DFT results

With r2SCAN+rVV10, we obtain for the band of the O-H stretch of weakly hydrogen-bonded OH bonded to Hf and Si (one mode per cell) at the reacting site after the step O-H* + O-Hf(OMe)3* → (O)2Hf(OMe)2* + MeOH (earlier: Hf(OMe)4 monomer binds at O-H and loses OMe as MeOH) on amorphous SiO2 with 4.1 OH per nm² (1.5 nm² cell) (remark: one small patch, and a learned potential made the glass; the product may have lower forms) a ⟨d⟩ of the stretching bonds of 0.967 angstrom, an interatomic force constant along the bond axis, from the Cartesian Hessian of 46.8 eV/Å² and a length of the H···C hydrogen bond of 2.24 angstrom.